* BaPbHgO2Br2 (space group No. 8), (0 1 0) facet, 4.1 Å film: r2SCAN+rVV10 ionisation energy 6.2 eV
* PdGeS3 (space group No. 36), 2D slab, 1 layer: HSE12 ionisation energy 6.6 eV
* CdSn2O2Br2 (space group No. 12), 2D slab, 2 layers: r2SCAN+rVV10 ionisation energy 6.0 eV
* matlockite-type BaFI (space group P4/nmm), (100) surface, 11.5 Å film: DFT (r2SCAN) ionisation energy 5.4 eV
* Na4LiI5 (space group Immm), (100) surface, 8.9 Å film: hybrid DFT (HSE06) ionisation energy 6.4 eV
* Eu2O2S (space group No. 164), (10-11) facet, 11.9 Å film: HISS ionisation energy 2.5 eV
* Pb2Sn2SSe3 (space group No. 99), (1 1 0) facet, 9.0 Å film: hybrid DFT (HSE06) ionisation energy 4.4 eV
* SnGeS3 (space group No. 14), 2D slab, 1 layer: DFT-LDA ionisation energy 5.7 eV
* Sb3AsS6, tellurium-for-sulfur substitution (site 4 of 6) in a sheet, 1 in 18: DFT-LDA ionisation energy 5.5 eV
* ordered AlP0.5As0.5 (space group No. 31), (1 0 0) facet, 9.8 Å film: MS1 ionisation energy 5.8 eV
* CaSb (space group No. 160), (11-20) facet, 7.2 Å film: DFT (r2SCAN) ionisation energy 3.9 eV
* BaCdAsF (space group P4/nmm), (100) surface, 10.9 Å film: WC ionisation energy 3.4 eV
* SrMg2As2 (space group No. 164), (11-20) facet, 8.8 Å film: DFT (r2SCAN) ionisation energy 4.4 eV
* Ga5P2As2Sb (space group No. 5), (1 0 0) facet, 17.9 Å film: HISS ionisation energy 5.3 eV
* perovskite strontium hafnium sulfide, (1 0 0) facet, 3.5 Å film: DFT (r2SCAN) ionisation energy 5.3 eV
* NbW2AlN4 (space group P3m1), (11-20) surface, 6.0 Å film: DFT (PBEsol) ionisation energy 3.8 eV
* stibnite Sb2S3 (space group Pnma), sheet, 1 layer: HSE06@PBE ionisation energy 5.8 eV
* Mg2Ga2S2Se3 (space group P-3m1), sheet, 1 layer: DFT-LDA ionisation energy 5.1 eV
* Rb2KAt3 (space group No. 164), (11-20) facet, 10.4 Å film: HISS ionisation energy 6.0 eV
* MgHg3ZnTe5 (space group No. 160), (11-20) facet, 9.1 Å film: WC ionisation energy 5.2 eV
* Na2CuF4 (space group No. 14), (0 1 0) facet, 4.6 Å film: DFT-LDA ionisation energy 5.7 eV
* Mg6S5Se (space group No. 12), (0 1 0) facet, 5.5 Å film: WC ionisation energy 4.6 eV
* HfTiSSe3 (space group Pm), sheet, 1 layer: r2SCAN+D3(BJ) ionisation energy 5.7 eV
* K2NiF4-type dicalcium silicate, (1 0 0) facet, 7.1 Å film: hybrid DFT (HSE06) ionisation energy 4.9 eV